Computed values

[DD-RSH-CAM] InAl₃N₄ (space group Cm), interstitial hydrogen (Hᵢ): (+/-) thermodynamic transition level above the valence band edge = 3.17 eV, (+/-) thermodynamic transition level below the conduction band edge = 0.92 eV